Computed values

* substitutional F on the O site in amorphous In-Ga-O (In:Ga = 3:1), original O-site coordination: 1 Ga + 2 In at 1.82, 2.23 and 2.24 Å, respectively: HSE06 (relaxed in HSE06) (remark: a learned potential made the glass; not checked against measurements; one site in one model) Fermi level, counted upwards from the conduction band minimum, at which the ion takes two electrons and parts into a neutral O vacancy and a distant ion (charge +1) 0.94 eV
* F_O in a-InGaZnO₄, at an O site with original bond lengths of 1.83 and 1.85 Å (Ga–O) and 1.96 Å (Zn–O): DFT (r2SCAN) (remark: a learned potential made the glass; not checked against measurements; one site in one model; includes a lasting rearrangement of the glass) Fermi level, counted upwards from the conduction band minimum, at which the ion takes two electrons and parts into a neutral O vacancy and a distant ion (charge +1) 0.53 eV
* a-InGaZnO (In:Ga:Zn = 10:1:1) with one O atom replaced by Cl, original O-site coordination: 1 Ga + 2 In at 1.84, 2.04 and 2.14 Å, respectively: HSE06 (relaxed in HSE06) (remark: a learned potential made the glass; not checked against measurements; one site in one model; includes a lasting rearrangement of the glass) Fermi level, counted upwards from the conduction band minimum, at which the ion takes two electrons and parts into a neutral O vacancy and a distant ion (charge +1) 0.35 eV